Calculated properties

crystal & symmetry & theory & result \\
\hline
Ti$_{2}$CN & No. 166 & r2SCAN & width of the photon-energy range with indefinite permittivity 0.00 eV; CIE 1976 a,b chroma 8; lightness L* 61; CIELAB red–green component 1; CIELAB b* -8; minimum ħω_p over polarizations 6.22 eV \\
Sr$_{3}$YIr$_{8}$ & No. 160 & r2SCAN & width of the photon-energy range with indefinite permittivity 0.00 eV; CIE 1976 a,b chroma 6; lightness L* 88; CIELAB red–green component -2; CIELAB b* 6; minimum ħω_p over polarizations 2.82 eV \\
Y$_{3}$Se$_{4}$ & No. 160 & r2SCAN & width of the photon-energy range with indefinite permittivity 0.65 eV; CIE 1976 a,b chroma 7; lightness L* 53; CIELAB red–green component -5; CIELAB b* -5; minimum ħω_p over polarizations 0.17 eV \\
Na2InBi5 & I4/mmm & r2SCAN & width of the photon-energy range with indefinite permittivity 0.00 eV; CIE 1976 a,b chroma 1; lightness L* 90; CIELAB red–green component 0.00; CIELAB b* 1; minimum ħω_p over polarizations 5.22 eV \\
LaMg$_{3}$Ir & No. 11 & r2SCAN & width of the photon-energy range with indefinite permittivity 0.00 eV; CIE 1976 a,b chroma 3; lightness L* 82; CIELAB red–green component -1; CIELAB b* 3; minimum ħω_p over polarizations 2.75 eV \\
Hf$_{2}$Se & No. 58 & r2SCAN & width of the photon-energy range with indefinite permittivity 0.00 eV; CIE 1976 a,b chroma 2; lightness L* 76; CIELAB red–green component -1; CIELAB b* 1; minimum ħω_p over polarizations 1.58 eV \\
Co8Pt3 & C2/m & r²SCAN+rVV10 & width of the photon-energy range with indefinite permittivity 0.00 eV; CIE 1976 a,b chroma 2; lightness L* 83; CIELAB red–green component 2; CIELAB b* -1; minimum ħω_p over polarizations 5.15 eV \\
LiPd$_{2}$Sb & No. 225 & r²SCAN+rVV10 & width of the photon-energy range with indefinite permittivity 0.00 eV; CIE 1976 a,b chroma 34; lightness L* 68; CIELAB red–green component 22; CIELAB b* 27; minimum ħω_p over polarizations 7.03 eV \\
Sr$_{5}$Sn$_{3}$ & No. 140 & r2SCAN & width of the photon-energy range with indefinite permittivity 0.00 eV; CIE 1976 a,b chroma 1; lightness L* 77; CIELAB red–green component -1; CIELAB b* 0.0; planar-surface α$_{s}$ 56 % \\
Fe$_{2}$CoSn$_{3}$ & No. 65 & r2SCAN & width of the photon-energy range with indefinite permittivity 0.00 eV; CIE 1976 a,b chroma 3; lightness L* 77.1; CIELAB red–green component 1; CIELAB b* 3; minimum ħω_p over polarizations 4.78 eV \\
U$_{3}$Co$_{2}$Si$_{7}$ & No. 65 & r2SCAN & width of the photon-energy range with indefinite permittivity 0.00 eV; CIE 1976 a,b chroma 2; lightness L* 77.5; CIELAB red–green component 0.00; CIELAB b* 2; minimum ħω_p over polarizations 1.15 eV \\
MnRhBe$_{2}$ & No. 225 & r2SCAN & width of the photon-energy range with indefinite permittivity 0.00 eV; CIE 1976 a,b chroma 0.0; lightness L* 78; CIELAB red–green component 0.00; CIELAB b* 0.0; minimum ħω_p over polarizations 6.06 eV \\